DFT results

DFT-r2SCAN run on a-InGaZnO4 cooled at a rate of 270 × 10¹² K/s, Ga atom (bonded to 5 O at 1.82 to 2.15 Å), pristine, quenched model 6 (remark: such values missed their lab check; a learned potential made the glass) finished: C_Q (e²qQ/h) of ⁷¹Ga = -17.4 MHz, electric field gradient asymmetry parameter = 0.61